Simulation summary

[DD-PBE0 on HSE06 geometries] ferroelectric orthorhombic HfO₂, complex of nitrogen at the oxygen position and nitrogen at the oxygen position, charge +1, spin 1/2, on the O site with 3 Hf at a mean 2.10 Å and the O site with 3 Hf at a mean 2.10 Å, about C1 symmetry, nucleus: Hf with 5 O at 2.03 to 2.19 Å and 2 N at 2.05 to 2.19 Å, 2.05 Å from the atom with the most spin (remark: the electron may be partly the host's own): ∫(ρ↑ − ρ↓) dV over the atom's Voronoi cell = -0.002 electrons